Ti3PtO (I4/mcm, tetragonal), neutral V_Ti (14-fold site), supercell size: 40 atoms, reference: pure elements; BLYP (remark: doubtful: it includes the strain energy of another functional's geometry); ΔEf: 0.3 eV
Ca2SnS4 (Ama2, orthorhombic), neutral Sn_Ca (8-fold site), supercell size: 28 atoms, reference: pure elements; vdW-DF3-opt2 (remark: doubtful: it includes the strain energy of another functional's geometry); ΔEf: 3.6 eV
HgSnAs2 (I-42d, tetragonal), neutral He_i, supercell size: 32 atoms, reference: pure elements; PET-MAD-S 1.6 (machine-learned potential); ΔEf: 0.6 eV
Nb4AuZnC2 (P-6m2), neutral C-on-Zn antisite, 32-atom cell, from the pure elements; GGA-PBEsol; ΔEf: 3.0 eV